When a bilayer of α-In2Se3 (fourfold side down) on α-In2Se3 (fourfold side up) in AcBbA BaAcB stacking (sites lettered from the bottom, anions in capitals) is calculated with DFT-LDA (remark: not checked against measurements), the spacing of the atomic planes bounding the van der Waals gap is 2.956 Å, the interlayer shear mode of rigid layers is 11.6 1/cm and the wavenumber of the rigid-layer breathing mode is 23.2 1/cm.
We ran rev-vdW-DF2 on a bilayer of α-In2Se3-type In2S3 (fourfold side down) in AbBcA BcCaB stacking (sites lettered from the bottom, anions in capitals) (remark: not checked against measurements; rough, as the gap is nearly or fully closed; a layer's own planes slip at some shifts, so it may keep its form only by symmetry; sensitive to the choice of valence shells) and found that its spacing of the atomic planes bounding the van der Waals gap is 2.873 Å.
We ran r2SCAN+rVV10 on an antiparallel bilayer of GaSe in AbbA BaaB stacking (sites lettered from the bottom, anions in capitals) and found that its spacing of the atomic planes bounding the van der Waals gap is 3.331 Å, its interlayer shear mode of rigid layers is 12.6 1/cm and its wavenumber of the rigid-layer breathing mode is 24.9 1/cm.
We ran rev-vdW-DF2 on a rhombohedral-stacked MoS2 bilayer in the AbA BcB configuration (at -2% biaxial strain, sites lettered from the bottom, anions in capitals) (remark: not checked against measurements; sensitive to the choice of valence shells) and found that its spacing of the atomic planes bounding the van der Waals gap is 3.053 Å.
We ran DFT-LDA on a bilayer of WSSe (S-W-Se from the bottom) in AbA BaB stacking (sites lettered from the bottom, anions in capitals) (remark: not checked against measurements) and found that its spacing of the atomic planes bounding the van der Waals gap is 3.004 Å, its electrostatic potential of the top vacuum region relative to the bottom one is 1301.4 mV, its interlayer shear mode of rigid layers is 18.7 1/cm and its wavenumber of the rigid-layer breathing mode is 29.6 1/cm.
We ran optB86b-vdW on the AbbA BaC structure of the antiparallel (AP) bilayer with PtSe2 above GaSe (sites lettered from the bottom, anions in capitals, strained to a common lattice) (remark: not checked against measurements; sensitive to the choice of valence shells) and found that its spacing of the atomic planes bounding the van der Waals gap is 3.138 Å.
When bilayer HfS2 stacked AbC AcB with one layer rotated in plane by 180° (at +2% biaxial strain, sites lettered from the bottom, anions in capitals) is calculated with DFT-LDA (remark: not checked against measurements), the spacing of the atomic planes bounding the van der Waals gap is 2.901 Å, the electrostatic potential of the top vacuum region relative to the bottom one is 40.8 mV, the interlayer shear mode of rigid layers is 13.1 1/cm, the wavenumber of the rigid-layer breathing mode is 32.2 1/cm and the V_top − V_bottom (mean electrostatic potential at each layer's atoms) is 30.3 mV.
We ran rev-vdW-DF2 on a bilayer of WSSe (Se-W-S from the bottom) on MoSSe (S-Mo-Se from the bottom) in AbA BcB stacking (sites lettered from the bottom, anions in capitals, strained to a common lattice) (remark: not checked against measurements; sensitive to the choice of valence shells) and found that its spacing of the atomic planes bounding the van der Waals gap is 3.227 Å.
We ran DFT-LDA on R-type (parallel) bilayer InSe with the stacking sequence AbbA BccB (under a vertical pressure of 8 GPa, sites lettered from the bottom, anions in capitals) (remark: not checked against measurements) and found that its spacing of the atomic planes bounding the van der Waals gap is 2.296 Å, its electrostatic potential of the top vacuum region relative to the bottom one is -22.3 mV, its interlayer shear mode of rigid layers is 32.4 1/cm, its wavenumber of the rigid-layer breathing mode is 54.0 1/cm and its V_top − V_bottom (mean electrostatic potential at each layer's atoms) is -17.9 mV.
We ran rev-vdW-DF2 on rhombohedral-stacked bilayer BN (Ab Bc from bottom to top) (at +4% biaxial strain, sites lettered from the bottom, anions in capitals) (remark: not checked against measurements; sensitive to the choice of valence shells) and found that its spacing of the atomic planes bounding the van der Waals gap is 3.284 Å.
We ran DFT-LDA on bilayer ZrSe2 stacked AbC AcB with one layer rotated in plane by 180° (sites lettered from the bottom, anions in capitals) (remark: not checked against measurements; rough, as the gap is nearly or fully closed) and found that its spacing of the atomic planes bounding the van der Waals gap is 2.926 Å, its electrostatic potential of the top vacuum region relative to the bottom one is 120.9 mV, its interlayer shear mode of rigid layers is 13.4 1/cm, its wavenumber of the rigid-layer breathing mode is 34.8 1/cm and its V_top − V_bottom (mean electrostatic potential at each layer's atoms) is 100.9 mV.
When bilayer SnS2 stacked AbC AcB with one layer rotated in plane by 180° (under a vertical pressure of 4 GPa, sites lettered from the bottom, anions in capitals) is calculated with optB86b-vdW (remark: not checked against measurements; sensitive to the choice of valence shells), the spacing of the atomic planes bounding the van der Waals gap is 2.511 Å.
We ran DFT-LDA on a Janus H-MoSTe monolayer (S-Mo-Te, Te facing up) on a single MoSe2 layer in AbA BaB registry (sites lettered from the bottom, anions in capitals, strained to a common lattice) (remark: not checked against measurements) and found that its spacing of the atomic planes bounding the van der Waals gap is 2.968 Å, its electrostatic potential of the top vacuum region relative to the bottom one is 1339.1 mV, its interlayer shear mode of rigid layers is 18.4 1/cm and its wavenumber of the rigid-layer breathing mode is 33.2 1/cm.
We ran r2SCAN+rVV10 on ZrS2 on H-MoTe2 (antiparallel heterobilayer, AbA BaC stacking) (sites lettered from the bottom, anions in capitals, strained to a common lattice) (remark: not checked against measurements; rough, as the gap is nearly or fully closed) and found that its spacing of the atomic planes bounding the van der Waals gap is 3.323 Å, its electrostatic potential of the top vacuum region relative to the bottom one is -260.5 mV, its interlayer shear mode of rigid layers is 13.8 1/cm, its wavenumber of the rigid-layer breathing mode is 32.1 1/cm and its areal density of electrons transferred from the bottom to the top layer is 8.00 ×10¹² cm⁻².
When rhombohedrally stacked bilayer MoSi2N4 (AbBcBbA–BcCaCcB) (sites lettered from the bottom, anions in capitals) is calculated with optB86b-vdW (remark: not checked against measurements; sensitive to the choice of valence shells), the spacing of the atomic planes bounding the van der Waals gap is 2.988 Å.
We ran r2SCAN+rVV10 on a rhombohedral-stacked WSe2 bilayer in the AbA BcB configuration (at +1% biaxial strain, sites lettered from the bottom, anions in capitals) (remark: not checked against measurements) and found that its spacing of the atomic planes bounding the van der Waals gap is 3.269 Å, its electrostatic potential of the top vacuum region relative to the bottom one is -50.5 mV, its interlayer shear mode of rigid layers is 14.0 1/cm, its wavenumber of the rigid-layer breathing mode is 24.6 1/cm, its valence band splitting at the K point (top two bands) is 57 meV and its V_top − V_bottom (mean electrostatic potential at each layer's atoms) is -49.4 mV.
We ran DFT-LDA on an antiparallel bilayer of GaSe-type AlTe on InSe in AbbA BaaB stacking (sites lettered from the bottom, anions in capitals, strained to a common lattice) (remark: not checked against measurements) and found that its spacing of the atomic planes bounding the van der Waals gap is 3.154 Å, its electrostatic potential of the top vacuum region relative to the bottom one is 162.7 mV, its interlayer shear mode of rigid layers is 13.0 1/cm and its wavenumber of the rigid-layer breathing mode is 25.9 1/cm.
We ran DFT-LDA on a 180°-twisted bilayer with a lower MoS2 layer on AbA sites and an upper WS2 layer on BaB sites (sites lettered from the bottom, anions in capitals, strained to a common lattice) (remark: not checked against measurements) and found that its spacing of the atomic planes bounding the van der Waals gap is 2.934 Å, its electrostatic potential of the top vacuum region relative to the bottom one is 40.7 mV, its interlayer shear mode of rigid layers is 22.8 1/cm and its wavenumber of the rigid-layer breathing mode is 36.3 1/cm.
When a parallel bilayer of MoSe2 in AbA BcB stacking (sites lettered from the bottom, anions in capitals) is calculated with rev-vdW-DF2 (remark: not checked against measurements; sensitive to the choice of valence shells), the spacing of the atomic planes bounding the van der Waals gap is 3.157 Å.
When an anti-aligned SnS2-on-ZrS2 bilayer in the AbC AcB registry (sites lettered from the bottom, anions in capitals, strained to a common lattice) is calculated with r2SCAN+rVV10 (remark: not checked against measurements), the spacing of the atomic planes bounding the van der Waals gap is 3.030 Å, the electrostatic potential of the top vacuum region relative to the bottom one is 31.9 mV, the interlayer shear mode of rigid layers is 19.1 1/cm, the wavenumber of the rigid-layer breathing mode is 36.1 1/cm and the areal density of electrons transferred from the bottom to the top layer is -0.38 ×10¹² cm⁻².
We ran rev-vdW-DF2 on bilayer PtS2 stacked AbC AcB with one layer rotated in plane by 180° (at +2% biaxial strain, sites lettered from the bottom, anions in capitals) (remark: not checked against measurements; sensitive to the choice of valence shells) and found that its spacing of the atomic planes bounding the van der Waals gap is 2.741 Å.
When a Janus H-WSTe monolayer (S-W-Te, Te facing up) on a single WSe2 layer in AbA BaB registry (sites lettered from the bottom, anions in capitals, strained to a common lattice) is calculated with DFT-LDA (remark: not checked against measurements), the spacing of the atomic planes bounding the van der Waals gap is 2.991 Å, the electrostatic potential of the top vacuum region relative to the bottom one is 1314.9 mV, the interlayer shear mode of rigid layers is 16.0 1/cm and the wavenumber of the rigid-layer breathing mode is 28.2 1/cm.
We ran r2SCAN+rVV10 on a bilayer of GaSe-type In2SSe (Se-In-In-S from the bottom) on InSe in AbbA BaaB stacking (sites lettered from the bottom, anions in capitals, strained to a common lattice) (remark: not checked against measurements) and found that its spacing of the atomic planes bounding the van der Waals gap is 3.177 Å, its electrostatic potential of the top vacuum region relative to the bottom one is -174.4 mV, its interlayer shear mode of rigid layers is 12.3 1/cm, its wavenumber of the rigid-layer breathing mode is 24.1 1/cm and its areal density of electrons transferred from the bottom to the top layer is 0.12 ×10¹² cm⁻².
When a bilayer of MoSSe (S-Mo-Se from the bottom) on MoSSe (Se-Mo-S from the bottom) in AbA BaB stacking (sites lettered from the bottom, anions in capitals) is calculated with rev-vdW-DF2 (remark: not checked against measurements; sensitive to the choice of valence shells), the spacing of the atomic planes bounding the van der Waals gap is 3.029 Å.
When a 0°-aligned SnSe2-on-HfSe2 heterobilayer in the AbC AbC registry (sites lettered from the bottom, anions in capitals, strained to a common lattice) is calculated with rev-vdW-DF2 (remark: not checked against measurements; sensitive to the choice of valence shells), the spacing of the atomic planes bounding the van der Waals gap is 3.016 Å.
When HfS2 on H-MoTe2 (antiparallel heterobilayer, AbA BaC stacking) (sites lettered from the bottom, anions in capitals, strained to a common lattice) is calculated with rev-vdW-DF2 (remark: not checked against measurements; rough, as the gap is nearly or fully closed; sensitive to the choice of valence shells), the spacing of the atomic planes bounding the van der Waals gap is 3.255 Å.
We ran r2SCAN+rVV10 on an antiparallel bilayer of MoSe2 on WSe2 in AbA BaB stacking (sites lettered from the bottom, anions in capitals, strained to a common lattice) (remark: not checked against measurements) and found that its spacing of the atomic planes bounding the van der Waals gap is 3.262 Å, its electrostatic potential of the top vacuum region relative to the bottom one is -34.9 mV, its interlayer shear mode of rigid layers is 16.0 1/cm, its wavenumber of the rigid-layer breathing mode is 28.0 1/cm and its areal density of electrons transferred from the bottom to the top layer is 1.03 ×10¹² cm⁻².
We ran DFT-LDA on an antiparallel bilayer of GaS in AbbA BaaB stacking (sites lettered from the bottom, anions in capitals) (remark: not checked against measurements) and found that its spacing of the atomic planes bounding the van der Waals gap is 3.058 Å, its interlayer shear mode of rigid layers is 15.9 1/cm and its wavenumber of the rigid-layer breathing mode is 30.5 1/cm.
We ran r2SCAN+rVV10 on an antiparallel bilayer of ZrSe2 on GaSe in AbbA BaC stacking (sites lettered from the bottom, anions in capitals, strained to a common lattice) (remark: not checked against measurements) and found that its spacing of the atomic planes bounding the van der Waals gap is 3.274 Å, its electrostatic potential of the top vacuum region relative to the bottom one is -32.1 mV, its interlayer shear mode of rigid layers is 11.3 1/cm, its wavenumber of the rigid-layer breathing mode is 27.6 1/cm and its areal density of electrons transferred from the bottom to the top layer is 0.83 ×10¹² cm⁻².
When bilayer H-MoTe2 at 0° twist with the stacking sequence AbA BcB (sites lettered from the bottom, anions in capitals) is calculated with r2SCAN+rVV10, the spacing of the atomic planes bounding the van der Waals gap is 3.572 Å, the interlayer shear mode of rigid layers is 14.4 1/cm and the wavenumber of the rigid-layer breathing mode is 23.3 1/cm.
We ran optB86b-vdW on bilayer HfSe2 stacked AbC AcB with one layer rotated in plane by 180° (under a vertical pressure of 2 GPa, sites lettered from the bottom, anions in capitals) (remark: not checked against measurements; sensitive to the choice of valence shells) and found that its spacing of the atomic planes bounding the van der Waals gap is 2.889 Å.
When the AbbA BaC structure of the antiparallel (AP) bilayer with SnSe2 above GaSe (sites lettered from the bottom, anions in capitals, strained to a common lattice) is calculated with optB86b-vdW (remark: not checked against measurements; sensitive to the choice of valence shells), the spacing of the atomic planes bounding the van der Waals gap is 3.150 Å.